Calculated properties

[PBE] ordered Bi2Te1.5S1.5 in Pm, no. 6: total magnetic moment per atom = 0.0 μB per atom